Computed values

Compound, Space group, Functional, Largest site-resolved magnetic moment [μ_B], μ_0M [T], Energetic preference for ferromagnetism over the lowest-lying alternative ordering [meV per magnetic atom]
monoclinic Ca2NiCoSi4O12, C2, r²SCAN+U, 2.63, 0.00, -2